Computed values

| compound | system | theory | remark | result |
|---|---|---|---|---|
| clean Rh(111) | ordered monolayer of the carboxylic acid C3H6O2 (R-COOH → RCOO* + ½ H2, R = ethyl), 4.02 molecules/nm², 1 per cell | BEEF-vdW on rev-vdW-DF2 geometries | this kind of calculation missed its lab check; such changes were mostly too negative | coating-induced work function change -1.37 eV |
| clean Ni(111) | ordered monolayer of the amine C4H11N (R-NH2 → RNH2*, R = butyl), 3.85 molecules/nm², 1 per cell | rev-vdW-DF2 | this kind of calculation missed its lab check; such changes were mostly too negative | coating-induced work function change -2.79 eV |
| bare Pt(111) | ordered monolayer of the carboxylic acid C12H24O3 (R-COOH → RCOO* + ½ H2, R = 11-hydroxyundecyl), 3.75 molecules per nm², 1 per cell | rev-vdW-DF2 | this kind of calculation missed its lab check; such changes were mostly too negative | coating-induced work function change -1.70 eV |
| hydroxylated α-Al2O3(1-102), with 4.1 terminal OH and 4.1 bridging OH per nm² | ordered monolayer of the aminosilane C8H21NSi (O-H* + R-SiMe2(NMe2) → O-SiMe2R* + HNMe2, R = butyl), 2.05 molecules per nm², 1 per cell | optB88-vdW on rev-vdW-DF2 geometries | this kind of calculation missed its lab check; such changes were mostly too negative | ΔWF upon coating (vacuum-level offset, band bending not included) 0.20 eV |
| bare (10-10)-oriented GaN surface | ordered monolayer of the alcohol C8H18O (R-OH → RO* + H*, R = octyl, H* on a surface anion), 2.43 molecules/nm², 2 per cell | BEEF-vdW on rev-vdW-DF2 geometries | this kind of calculation missed its lab check; such changes were mostly too negative | ΔWF upon coating (vacuum-level offset, band bending not included) -0.20 eV |
| clean Ta(110) | ordered monolayer of the alkyne C10H18 (R-C≡CH → RCC* + ½ H2, R = octyl), 4.35 molecules/nm², 1 per cell | rev-vdW-DF2 | this kind of calculation missed its lab check; such changes were mostly too negative | coating-induced work function change -1.00 eV |
| H-passivated Si(111) surface with one H per top-layer Si | ordered monolayer of the alkene C8H3F5 (Si-H* + R-CH=CH2 → Si-CH2CH2R*, R = pentafluorophenyl), 3.91 molecules/nm², 2 per cell | BEEF-vdW on rev-vdW-DF2 geometries | this kind of calculation missed its lab check; such changes were mostly too negative | ΔWF upon coating (vacuum-level offset, band bending not included) 1.04 eV |
| clean Ir(111) | ordered monolayer of the phosphonic acid C11H26NO3P (R-PO(OH)2 → RPO3H* + ½ H2, R = 11-aminoundecyl), 4.49 molecules/nm², 2 per cell | rev-vdW-DF2 | this kind of calculation missed its lab check; such changes were mostly too negative | coating-induced work function change -2.56 eV |
| bare β-Ga2O3(010) | ordered monolayer of the thiol C4H10S (R-SH → RS* + H*, R = butyl, H* on a surface anion), 1.46 molecules per nm², 1 per cell | optB88-vdW on rev-vdW-DF2 geometries | this kind of calculation missed its lab check; such changes were mostly too negative | ΔWF upon coating (vacuum-level offset, band bending not included) -1.51 eV |
| OH-terminated 4H-SiC(0001), one OH per outermost Si atom | ordered monolayer of the aminosilane C6H17NSi (O-H* + R-SiMe2(NMe2) → O-SiMe2R* + HNMe2, R = ethyl), 3.05 molecules/nm², 1 per cell | r²SCAN+rVV10 on rev-vdW-DF2 geometries | this kind of calculation missed its lab check; on the hexagonally stacked one of this polytype's two terraces; such changes were mostly too negative; the uncoated slab has two close forms, which differ in work function | ΔWF upon coating (vacuum-level offset, band bending not included) -0.07 eV |
| bare rutile SnO2(110) | ordered monolayer of the carboxylic acid C13H26O2 (R-COOH → RCOO* + H*, R = dodecyl, H* on a surface anion), 4.66 molecules per nm², 2 per cell | BEEF-vdW on rev-vdW-DF2 geometries | this kind of calculation missed its lab check; sensitive to the slab's thickness; such changes were mostly too negative; not every molecule is bonded to the surface; protons moved, so the layer isn't quite the equation's product | ΔWF upon coating (vacuum-level offset, band bending not included) -2.06 eV |
| bare RuO2(110) | ordered monolayer of the sulfonic acid C12H26O3S (R-SO3H → RSO3* + H*, R = dodecyl, H* on a surface anion), 5.1 molecules per nm², 2 per cell | rev-vdW-DF2 | this kind of calculation missed its lab check; r2SCAN+rVV10's magnetism here may be an artefact; such changes were mostly too negative; not every molecule is bonded to the surface; protons moved, so the layer isn't quite the equation's product; without spin, though the layer may be magnetic | coating-induced work function change -1.02 eV |
| clean Ru(10-10) | ordered monolayer of the amine C4H11N (R-NH2 → RNH2*, R = butyl), 3.49 molecules/nm², 2 per cell | BEEF-vdW on rev-vdW-DF2 geometries | this kind of calculation missed its lab check; such changes were mostly too negative | coating-induced work function change -2.51 eV |
| clean Pd(111) | ordered monolayer of the thiol C10H5F17S (R-SH → RS* + ½ H2, R = 1H,1H,2H,2H-perfluorodecyl), 3.05 molecules/nm², 1 per cell | optB88-vdW on rev-vdW-DF2 geometries | this kind of calculation missed its lab check; r2SCAN+rVV10's magnetism here may be an artefact; such changes were mostly too negative; noisy by about 0.05 eV | coating-induced work function change 0.06 eV |
| clean θ-TaN(0001) (Ta-terminated) | ordered monolayer of the carboxylic acid C11H5F17O2 (R-COOH → RCOO* + ½ H2, R = 1H,1H,2H,2H-perfluorodecyl), 3.36 molecules/nm², 1 per cell | optB88-vdW on rev-vdW-DF2 geometries | this kind of calculation missed its lab check; such changes were mostly too negative; noisy by about 0.05 eV; a carboxylate has bent over, and binds through its carbon too | coating-induced work function change -0.43 eV |
| bare Al(111) | ordered monolayer of the alkyne C10H18 (R-C≡CH → RCC* + ½ H2, R = octyl), 4.84 molecules per nm², 1 per cell | rev-vdW-DF2 | this kind of calculation missed its lab check; such changes were mostly too negative; a thicker slab binds a little more weakly | coating-induced work function change -1.44 eV |
| clean Cu(100) | ordered monolayer of the thiol C11H25NS (R-SH → RS* + ½ H2, R = 11-aminoundecyl), 4.51 molecules/nm², 2 per cell | optB88-vdW on rev-vdW-DF2 geometries | this kind of calculation missed its lab check; without the metal adatoms that real thiolates bind; such changes were mostly too negative; noisy by about 0.05 eV | coating-induced work function change -2.05 eV |
| bare (10-10)-oriented AlN surface | ordered monolayer of the phosphonic acid C4H11O3P (R-PO(OH)2 → RPO3H* + H*, R = butyl, H* on a surface anion), 3.24 molecules/nm², 1 per cell | optB88-vdW on rev-vdW-DF2 geometries | this kind of calculation missed its lab check; such changes were mostly too negative; protons moved, so the layer isn't quite the equation's product | ΔWF upon coating (vacuum-level offset, band bending not included) 0.71 eV |
| pristine m-ZrO2(-111) | ordered monolayer of the carboxylic acid C12H24O3 (R-COOH → RCOO* + H*, R = 11-hydroxyundecyl, H* on a surface anion), 2.25 molecules/nm², 1 per cell | BEEF-vdW on rev-vdW-DF2 geometries | this kind of calculation missed its lab check; such changes were mostly too negative | ΔWF upon coating (vacuum-level offset, band bending not included) -1.91 eV |
| clean Au(111) | ordered monolayer of the carboxylic acid C13H23F3O2 (R-COOH → RCOO* + ½ H2, R = 12,12,12-trifluorododecyl), 3.92 molecules/nm², 2 per cell | rev-vdW-DF2 | this kind of calculation missed its lab check; such changes were mostly too negative; without the herringbone reconstruction | coating-induced work function change 0.50 eV |
| bare tetragonal SrTiO3(001), SrO-ended | ordered monolayer of the sulfonic acid C6H6O3S (R-SO3H → RSO3* + H*, R = phenyl, H* on a surface anion), 4.95 molecules/nm², 3 per cell | r²SCAN+rVV10 on rev-vdW-DF2 geometries | this kind of calculation missed its lab check; such changes were mostly too negative; includes a rearrangement of the surface | ΔWF upon coating (vacuum-level offset, band bending not included) 1.44 eV |
| bare hexagonal La2O3(0001) | ordered monolayer of the sulfonic acid C4H10O3S (R-SO3H → RSO3* + H*, R = butyl, H* on a surface anion), 2.99 molecules per nm², 2 per cell | optB88-vdW on rev-vdW-DF2 geometries | this kind of calculation missed its lab check; such changes were mostly too negative; includes a rearrangement of the surface | ΔWF upon coating (vacuum-level offset, band bending not included) -1.37 eV |
| clean Re(0001) | ordered monolayer of the phosphonic acid C8H19O3P (R-PO(OH)2 → RPO3H* + ½ H2, R = octyl), 4.36 molecules/nm², 2 per cell | BEEF-vdW on rev-vdW-DF2 geometries | this kind of calculation missed its lab check; such changes were mostly too negative | coating-induced work function change -2.42 eV |
| clean Mo(110) | ordered monolayer of the carboxylic acid C8H8O2 (R-COOH → RCOO* + ½ H2, R = benzyl), 4.77 molecules/nm², 2 per cell | rev-vdW-DF2 | this kind of calculation missed its lab check; such changes were mostly too negative; a carboxylate has bent over, and binds through its carbon too | coating-induced work function change -0.71 eV |
| bare (110)-oriented NiAl surface | ordered monolayer of the thiol C6H5F9S (R-SH → RS* + ½ H2, R = 1H,1H,2H,2H-perfluorohexyl), 3.46 molecules/nm², 2 per cell | rev-vdW-DF2 | this kind of calculation missed its lab check; such changes were mostly too negative | coating-induced work function change 0.08 eV |
| bare RuAl(110) | ordered monolayer of the alcohol C12H26O (R-OH → RO* + ½ H2, R = dodecyl), 3.99 molecules per nm², 1 per cell | BEEF-vdW on rev-vdW-DF2 geometries | this kind of calculation missed its lab check; r2SCAN+rVV10's magnetism here may be an artefact; such changes were mostly too negative | coating-induced work function change -1.86 eV |
| bare (100)-oriented TiN surface | ordered monolayer of the sulfonic acid C18H38O3S (R-SO3H → RSO3* + ½ H2, R = octadecyl), 3.2 molecules/nm², 2 per cell | r²SCAN+rVV10 on rev-vdW-DF2 geometries | this kind of calculation missed its lab check; such changes were mostly too negative | coating-induced work function change 0.67 eV |
| bare (100)-oriented MgO surface | ordered monolayer of the carboxylic acid C11H5F17O2 (R-COOH → RCOO* + H*, R = 1H,1H,2H,2H-perfluorodecyl, H* on a surface anion), 3.25 molecules/nm², 2 per cell | BEEF-vdW on rev-vdW-DF2 geometries | this kind of calculation missed its lab check; such changes were mostly too negative | ΔWF upon coating (vacuum-level offset, band bending not included) 2.52 eV |
| clean β-Mo2N-structure W2N(001), tetragonal phase | ordered monolayer of the carboxylic acid C19H38O2 (R-COOH → RCOO* + ½ H2, R = octadecyl), 3.64 molecules/nm², 2 per cell | BEEF-vdW on rev-vdW-DF2 geometries | this kind of calculation missed its lab check; such changes were mostly too negative | coating-induced work function change -1.13 eV |
| bare wurtzite ZnO(10-10) | ordered monolayer of the carboxylic acid C9H18O2 (R-COOH → RCOO* + H*, R = octyl, H* on a surface anion), 3.98 molecules per nm², 2 per cell | BEEF-vdW on rev-vdW-DF2 geometries | this kind of calculation missed its lab check; such changes were mostly too negative | ΔWF upon coating (vacuum-level offset, band bending not included) -0.55 eV |
| bare (101) surface of anatase TiO2 | ordered monolayer of the thiol C11H25NS (R-SH → RS* + H*, R = 11-aminoundecyl, H* on a surface anion), 3.45 molecules/nm², 2 per cell | BEEF-vdW on rev-vdW-DF2 geometries | this kind of calculation missed its lab check; such changes were mostly too negative; protons moved, so the layer isn't quite the equation's product | ΔWF upon coating (vacuum-level offset, band bending not included) -0.52 eV |
| hydroxylated monoclinic HfO2 (001) with a bridging OH coverage of 7.6 per nm² | ordered monolayer of the aminosilane C8H21NSi (O-H* + R-SiMe2(NMe2) → O-SiMe2R* + HNMe2, R = butyl), 2.53 molecules/nm², 2 per cell | r²SCAN+rVV10 on rev-vdW-DF2 geometries | this kind of calculation missed its lab check; such changes were mostly too negative | ΔWF upon coating (vacuum-level offset, band bending not included) -0.30 eV |